First-principles data

orthorhombic cesium peroxide (CsO) in Cmce, +0.75% [010] uniaxial strain
functional: DFT (r2SCAN)
static dielectric constant: 9

La2InCuSi2 in P-6m2
functional: PET-OMat-S (machine-learned potential)
remark: without LO-TO splitting
top zone-centre optical mode: 352 cm^-1

orthorhombic Ba₂SrAu in Amm2
functional: DFT (r2SCAN)
ρ: 4.824 g/cc
mean nearest-neighbor separation: 3.363 Å
unit-cell parameter a: 4.345 Å
cell length b: 4.941 Å
unit cell dimension c: 17.93 Å
average distance from the Sr site to its 2 nearest neighbors: 3.322 Å

rhombohedral lanthanum aluminate in R-3c
functional: SG4
static dielectric constant: 27
experiment: static permittivity = 24.1 (single crystal, K11 and K33 about equal, at 145 GHz)

rhombohedral Sn₃CdSSe₃ in R3m
functional: DFT-LDA
remark: doubtful: the gap is so narrow that the bands may be inverted
average electron effective mass: 0.21 m0

triclinic MnCoPtNi in P-1
functional: DFT-LDA
magnetic moment per atom: 1.3 μB/atom

tetragonal HgTlCl in P4/nmm
functional: hybrid DFT (HSE06)
atomic volume: 33 Å3/atom

rhombohedral Ba₂AuAl₂ in R-3m
functional: hybrid DFT (HSE06)
calculated energy gap: 0.0 eV